DFT results

* a-SiO2 surface with an areal OH density of 4.1 × 10¹⁴ cm⁻², reaction O-H* + O-Zr(NEt2)3* → (O)2Zr(NEt2)2* + HNEt2 (later ligand exchange; following O-H* + Zr(NEt2)4 → O-Zr(NEt2)3* + HNEt2; the grafted Zr is bonded to one O of the surface), 1.45 nm² cell: rev-vdW-DF2//r2SCAN+rVV10 (remark: not checked against measurements; may be largely strain; one patch of a glass that a learned potential made) ΔE_rxn (to separated products) -0.10 eV, reaction energy to the adsorbed products, before desorption -0.55 eV, gaseous product desorption energy 0.44 eV
* the reaction (Cp)* → CHCHCHCHCH* on Ir(100): rev-vdW-DF2 (remark: not checked against measurements) reaction energy at infinite separation of the adsorbed species 0.34 eV
* clean GaSb(110) surface, etch step *GaBr + HBr(g) → *GaBr-Br + H (on 1 Sb), where Br is shared with Ga (HBr splitting its H-Br bond; once the site has reacted with 1 HBr), 1.58 nm² cell: HSE06-D3(BJ)//r2SCAN+rVV10 (remark: not checked against measurements) ΔE_rxn from isolated reactants to product -0.30 eV
* reaction Ni(cyclo[CCHCHCHCH])* → Ni* + cyclo[CCHCHCHCH]* on Ni/Si-terminated NiSi(010) (axes b < a < c): rev-vdW-DF2 (remark: this method puts whole depositions too far uphill) reaction energy at infinite separation of the adsorbed species -0.16 eV
* dissociation step HCp(ad) → Cp(ad) + H(ad) on the Si/Ti termination of Ti5Si3(0001): RPBE//rev-vdW-DF2 (remark: not checked against measurements; the program warned about an electronic state) reaction energy at infinite separation of the adsorbed species -1.39 eV
* SiH2Br2* → SiH2Br* + Br* on the Si/Ti-terminated C54-TiSi2(131) surface (lattice parameters a < b < c): rev-vdW-DF2 (remark: not checked against measurements; an adsorbate has partly split) reaction energy at infinite separation of the adsorbed species -1.08 eV
* CoF2(ads) → CoF(ads) + F(ads) on CoSi2(110) with mixed Co/Si termination: RPBE//rev-vdW-DF2 (remark: this method puts whole depositions too far uphill) reaction energy at infinite separation of the adsorbed species -1.13 eV
* breakdown of HfH(NH2)Cl already adsorbed on Hf/N-terminated HfN(100) into HfHCl* and NH2*: RPBE//rev-vdW-DF2 (remark: this method puts whole depositions too far uphill) reaction energy at infinite separation of the adsorbed species 0.78 eV
* SiO2 (amorphous, Si:OH = 6:1, model formula Si36O75H6), reaction Si-O + HBr → Si-Br + H-O of one molecule with one Si-O bond, at one 1.64 Å bond picked for a low transition state, with the attacked Si bonded to 4 O, and the leaving O to 2 Si at an angle of 125° to the bond: r2SCAN+rVV10 (remark: this method missed its lab check on reaction energies; the glass is a bond-switching model) reaction energy ΔE referenced to the isolated molecule and the bare glass, negative if favorable 0.28 eV
* the reaction N2H4* → NH2NH* + H* on Rh(111) precovered with 3.0 PF3 per nm², 1.01 nm² cell: rev-vdW-DF2 (remark: not checked against measurements) reaction energy at infinite separation of the adsorbed species -0.28 eV
* Au(111) with 3.4 F per nm² on its terrace, etch step *AuF + *F → AuF2(g) (the Au is an adatom, and takes F from the terrace), 1.16 nm² cell: rev-vdW-DF2//r2SCAN+rVV10 (remark: not checked against measurements; its electronic state is in doubt; the open-shell product is less sure) net reaction energy after product desorption 1.63 eV, E_des of the gaseous product 2.24 eV
* clean m-ZrO2(-111), etch step *OH + *OH → *O + H2O(g) (H2O forming from OH and a neighbouring OH; once the site has reacted with 2 HCl), 1.33 nm² cell: ωB97M-V//r2SCAN+rVV10 (remark: not checked against measurements; other bonds change too; the initial surface may have a lower form) ΔEr to the separated products at the best site found 1.36 eV
* hydrogenated amorphous silicon, with 10% H (modelled as H12Si108), reaction Si-H + HBr → Si-Br + H2 of one molecule with one Si-H bond, at one 1.5 Å bond picked as typical, with the attacked Si bonded to H at 1.50, Si at 2.33, Si at 2.35 and Si at 2.48 Å, and the leaving H to 1 Si: PBE0-D3(BJ) on r2SCAN+rVV10 geometries (remark: the same calculation in r2SCAN+rVV10 missed its lab check on reaction energies; a learned potential made the glass; some cells of the glass have a lower form) E_products − E_reactants (free molecule and empty glass as reactants, byproduct removed to the gas phase) -0.51 eV
* β-Si3N4(0001) surface with 6.0 NH2/nm² and 6.0 NH/nm², reaction Ga-N-H* + AlCl3 → Ga-N-AlCl2* + HCl (next cycle's ligand exchange; following N-H* + GaMe3 → N-GaMe2* + CH4 and then N-GaMe2* + NH3 → N-GaMe(NH2)* + CH4 and then N-GaMe(NH2)* + NH3 → N-Ga(NH2)2* + CH4; the grafted Ga is bonded to one N and one NH2 of the surface), 1.50 nm² cell: rev-vdW-DF2//r2SCAN+rVV10 (remark: not checked against measurements; other bonds change too) ΔE from infinitely separated reactants to infinitely separated products -0.68 eV, ΔE (separated reactants → adsorbed products, before desorption) -2.47 eV, gaseous product desorption energy 1.79 eV
* reaction Cu(CH3CH(CH2)CH3)* + H* → Cu* + CH3CH(CH3)CH3* on Al/Cu-terminated η2-CuAl(001) (axes b < c < a): RPBE//rev-vdW-DF2 (remark: this method puts whole depositions too far uphill) reaction energy at infinite separation of the adsorbed species -0.17 eV
* hydroxylated alpha-Al2O3 (0001) surface with 15.3 bridging OH groups per square nanometre, reaction O-H* + CoCp(CO)2 → O-Co(CO)2* + CpH (first ligand exchange), 1.37 nm² cell: rev-vdW-DF2//r2SCAN+rVV10 (remark: not checked against measurements; other bonds change too) reaction energy after desorption of the gaseous product, relative to the separated reactants 0.73 eV